We ran r2SCAN+U on FeInF3 [I4/mcm] and found that its magnetic moment is 0.00 μB/atom.
We ran DFT-r2SCAN on SrLa3Mg4 [Pmmm] and found that its width of hyperbolic range is 0.00 eV and its mean interband ε2 from 800 to 2500 nm is 34.
We ran DFT-r2SCAN on Cu14AuSn [Amm2] and found that its field gradient Vzz (Sn) is -4.72 ×10²¹ V/m² and its field gradient's asymmetry (Sn) is 0.89.
When Sr2PuRuO6 [P2_1/c, No. 14] is calculated with r2SCAN+U, the site moments (Pu) is 3.49 μB and the site moments (Ru) is -1.13 μB.
We ran DFT-r2SCAN on the 99Ru Mössbauer spectrum of RuIrSi2 [Cm] and found that its isomer shift against Ru metal (Ru) is -0.47 mm/s, its quadrupole coupling (Ru) is -0.50 mm/s, its field gradient Vzz (Ru) is -6.49 ×10²¹ V/m² and its field gradient's asymmetry (Ru) is 0.19.
When CaSnSe3 [R-3, No. 148] is calculated with r2SCAN+rVV10, the nearest neighbours (Sn–Se) is 2.69 Å and the nearest neighbours (Ca–Se) is 2.88 Å.
When Na4TcN3 [Cc, No. 9] is calculated with DFT-r2SCAN, the electron effective mass is 9.50 m_e.
When BaLaMg17 [R3m, No. 160] is calculated with DFT-r2SCAN, the shear modulus is 26.5 GPa, the Young's modulus is 64.0 GPa, the Poisson ratio is 0.21, the density is 2.35 g/cm³, the hydrostatic bulk modulus is 36.2 GPa and the universal anisotropy index is 0.07.